Within vdW-DF2, HNEt2 adsorbed on bare Mo(110) (molecular adsorbate, areal density 0.89 nm⁻²) is found to have a shortest bond from adsorbate N to surface Mo of 2.47 Å.